DFT results

crystal, symmetry, system, theory, remark, result
TaMo7, P4/mmm, -, SOGGA11, -, volume 15.9 A^3/atom
Al4Se3S2, C2/m, constrained to the In4Se3S2 lattice, MACE-MPA-0 (machine-learned potential), -, lowest zone-centre optic mode frequency (negative when imaginary) -98.51 cm-1
MnRh2Al3, P4/mmm, constrained to the MnCo2Al3 lattice, HSE06, doubtful, lowest zone-centre optic mode frequency (negative when imaginary) 122.2 cm-1
Cs3RbPd2Te4, C2, at 2 GPa, r²SCAN, doubtful, ε(0) 9.0
ordered Ag2GeSTe1.5Se0.5, P1, -, r²SCAN, -, Debye temperature from elastic constants 169.7 K
InTaO4, Cmmm, +1.5% biaxial strain in the (001) plane, HSE06, -, distance from In to its farthest first-shell neighbor 2.277 Å; strain along the (001) plane normal -0.830 %
Sc3BiSbTe, C2/c, -, GGA-PBEsol, doubtful: it relaxed to a cell whose proportions differ from the given one's by over 8%, E_form -0.99 eV/atom
Li4AuNI2, Immm, -, GGA-PBEsol, doubtful: two programs disagree under PBEsol; without LO-TO splitting, ω_max(Γ) 676 cm-1